Calculated properties

## Al5NbTi6 (Cmmm)
r²SCAN+SOC results
electronic density of states near the Fermi level (within about 0.4 eV): 0.778 states/eV per atom

## BePb4S5 (R-3m)
r2SCAN results
formation energy from the elements: -0.5 eV per atom